Computed values

lanthanum magnesium platinum silicide LaMgPt2Si2 [No. 164] by DFT-r2SCAN → Si 3p orbital occupancy per atom 3.1, occupied Si 3p band centre relative to EF -3.51 eV
Ag-Au-Sn compound Ag2Au2Sn [No. 127] by DFT-r2SCAN → volume 19.6 Å3/atom